crystal	symmetry	theory	remark	formation energy from the elements [eV atom⁻¹]
Bi3IO4	P4/mmm	MACE-MPA-0 (machine-learned potential)	-	-1.33
Al3CuPd2Zr3	P-62m	r²SCAN-L	doubtful: it includes the strain energy of another functional's geometry	-0.61
Mg2O6ScW	C2/m	r2SCAN	-	-2.79
CaGe4O9	C2	r²SCAN+rVV10	-	-2.11
Cr5Ga2Ti	P-4m2	PBEsol	-	-0.10
AuCuGe2Y2	P3m1	HSE06	doubtful: it includes the strain energy of another functional's geometry	-0.85
In4GaAs4Sb	R3m	HSE06	-	-0.34
GaPSc2	Cmcm	PBEsol	-	-1.10
HfTa2W3	P-3m1	r²SCAN+SOC	-	0.06
Cd2CuGaSe4	I-4	SCAN	doubtful: it includes the strain energy of another functional's geometry	-0.59
Pt2Se6Sn	R-3	rev-vdW-DF2	-	-0.37
BrCd2ClF4K2	I4mm	WC	-	-2.19
Bi3F4Se4Y	P3m1	HSE06+D3(BJ)	-	-1.76
ordered Ta0.5Nb0.5Sb	Pmm2	PBEsol	-	-0.11
ordered Mg0.6Zn0.4S0.4Se0.2Te0.4	Cm	r2SCAN	-	-1.07
La2PtSe	P4/mmm	mBEEF	-	-1.62